First-principles data

crystal; symmetry; system; functional; remark; result
bare W(110); -; "MoCl5 adsorbed on a full inhibitor layer of diethyl sulfide (bound by Et2S → C2H5S* + C2H5*; 2.7 per nm²), 1.48 nm² cell, gas at 10 Pa"; transition-state theory on rev-vdW-DF2//r2SCAN+rVV10; "not checked against measurements; the inhibitors move aside, over an unknown barrier; with estimated vibrations"; log10 θ_mol,eq (fractional, non-reactive) at 400 °C 0.0
clean NiSi(010) (Pnma setting, b the shortest axis); -; "surface Ni atom (bonded to H and 4 Si, and to Ge of the adsorbate; 0.1 Å above the adsorbate-free surface's top heavy atom) beside reacted GeH4 (split into GeH3 (on Ni and Si) and H (on Si)), at a coverage of 0.89/nm²"; PBEsol ΔSCF on r2SCAN+rVV10 geometries; "its lab check passed, but had no case like this; the thin slab distorts; the surface is metastable, as it has a lower form; its calibration, in a metal, may not carry over; other products may be lower"; Ni 2p3/2 core-level binding energy relative to EF (calibrated against one experimental peak) 853.16 eV
Mo3Al; Pm-3n; interstitial O, most stable site, O taken from H2O with release of H2; RPBE on rescaled r2SCAN geometries; not checked against measurements; "energy of solution ΔE_sol (ZPE not included) 2.73 eV; impurity solution energy after r2SCAN zero-point correction 2.55 eV"
MeOH adsorbed on fluorinated monoclinic HfO2(-111), with 18.3 F per nm²; -; adsorbed without dissociation, 0.76/nm²; r2SCAN+rVV10; "the surface is metastable, as it has a lower form; a bond of the surface opens"; "min. d(O–Hf), adsorbate O to surface Hf 2.24 Å; shortest H-bond distance r(H···F), adsorbate O-H donor 1.60 Å; largest-magnitude change in C-O bond length on adsorption (signed) 0.033 Å; largest-magnitude change in O-H bond length on adsorption (signed) 0.022 Å; largest-magnitude change in C-H bond length on adsorption (signed) -0.007 Å"
the reaction (CH3)3CN* → CH3C(CH2)(CH3)N* + H* on Al-terminated Al3Ta(110); -; -; rev-vdW-DF2; -; "r(C···H) of the scissile bond in the transition structure 1.55 Å; TS imaginary mode frequency with a frozen slab (absolute value) 1328 cm^-1; q_ads(TS), net Bader charge -2.40 e; zero-point energy contribution to the forward activation barrier -0.18 eV"
gaseous IrO2Br2⁺; -; singlet, cation of: dibromodioxoiridium; r2SCAN-D4//ωB97X-D3(BJ); -; triplet energy relative to the singlet (without ZPE) 0.17 eV
wurtzite GaN with Gd on 41.7% of the cation sites; -; stress-free, one quasi-random Ga28Gd20N48 cell, uniform polarization reversal through the layered hexagonal structure; r²SCAN; "the same calculation in r2SCAN+rVV10 missed its lab check; real films switch at far lower fields"; "Ec (intrinsic, max. path slope, forward) 31.6 MV/cm; intrinsic coercive field for backward switching, from the steepest slope of the energy path 31.0 MV/cm"
zinc-blende AlAs; F-43m; interstitial O, neutral; PBEsol (partly with r2SCAN force constants) + T-matrix; "not checked against measurements; from a small supercell, whose images affect the defect strongly; rough, as an atom is too loosely held to be harmonic"; phonon-scattering resonance frequency f_res 0.24 THz
homogeneous gas reaction Al(C2H5)3 + OH → Al(C2H4)(C2H5)2 + H2O (abstraction route); -; -; ωB97M-V//ωB97X-D3(BJ); -; "Eckart tunnelling factor κ at 100 °C for the highest TS 1; Eckart tunnelling factor κ at 200 °C for the highest TS 1; Eckart tunnelling factor κ at 300 °C for the highest TS 1; Eckart tunnelling factor κ at 400 °C for the highest TS 1"
dissociative electron ionisation of an isolated MoO2FCl molecule giving neutral MoOFCl, O⁺ and 2 outgoing electrons; -; -; PBE0-D3(BJ)//ωB97X-D3(BJ); not checked against measurements; thermodynamic threshold (T = 0 K) 19.81 eV
Cu(111) (clean surface); -; "Ru atom (in C5H5Ru; bonded to 5 C, and to 4 Cu of the surface) of the adsorbed product of the step RuCp2 → Ru(C5H5)* + C5H5*, at a coverage of 1.14/nm²"; r2SCAN+rVV10; the product may have lower forms; "shortest Ru-C bond distance 2.16 Å; d_max(Ru–C) 2.17 Å; shortest Ru–Cu bond length to the surface 2.35 Å; longest Ru–Cu bond length to the surface 3.05 Å; height z (z = 0 at the top heavy atom of the adsorbate-free surface) 1.9 Å"
periodic bulk crystal of MgCl2; R-3m; etch reaction MgCl2(s) + Hhfac(g) → MgCl(hfac)(g) + HCl(g); rev-vdW-DF2//r2SCAN+rVV10; only r2SCAN+rVV10 has a lab check's verdict; ΔE_rxn per atom removed (overall reaction) 1.77 eV
non-crystalline Hf2Si2O5N2; -; reaction Hf-O + H2O → Hf-OH + H-O of one molecule with one Hf-O bond, single bond of length 2.02 Å chosen for a low saddle-point energy, nearest neighbours 3 O and 2 N for the attacked Hf and 3 Hf for the leaving O, angles to the bond at the latter 122° and 133°; r2SCAN on r2SCAN+rVV10 geometries; "not checked against measurements; a learned potential made the glass; other bonds change too; the search is unsure in glasses with a metal"; pre-reactive complex energy relative to the separated reactants (free molecule and empty glass) -1.55 eV
amorphous Si3N4 surface with 4.3 NH2 nm⁻² and 4.3 NH nm⁻²; -; reaction NH2* + BuCCH → C6H9* + NH3 (BuCCH = 1-hexyne), supercell area of 1.16 nm²; ωB97M-V//r2SCAN+rVV10; "not checked against measurements; its edge-sharing tetrahedra may be unusually reactive; one patch of a glass that a learned potential made; the slab has a lower form"; "reaction energy from the separated reactants to the adsorbed products -0.33 eV; reaction energy from the separated reactants to the separated products 0.03 eV; energy required to desorb the gaseous product 0.36 eV"
otherwise clean Si(001)-2×1, with one As atom in the nearest like top site that isn't bonded to the site; -; reaction Cl* + H* → HCl(g) (recombinative desorption) at the two atoms of one dimer (Si-Cl and Si-H), 2.36 nm² cell; transition-state theory on HSE06-D3(BJ)//r2SCAN+rVV10; "r2SCAN+rVV10 missed its lab check on barriers; the products lie above the transition state; the saddle may be that of another motion"; "decadic logarithm of the kinetic constant for passing over the barrier, k in s⁻¹, at 400 °C -5.5; decadic logarithm of the kinetic constant for passing over the barrier, k in s⁻¹, at 600 °C -0.8; decadic logarithm of the kinetic constant for passing over the barrier, k in s⁻¹, at 800 °C 2.1; decadic logarithm of the kinetic constant for passing over the barrier, k in s⁻¹, at 1000 °C 4.1"
dissociative electron ionisation of an isolated InFBr molecule giving neutral InBr, F⁺ and 2 outgoing electrons; -; -; ωB97M-V//ωB97X-D3(BJ); not checked against measurements; thermodynamic threshold (T = 0 K) 20.20 eV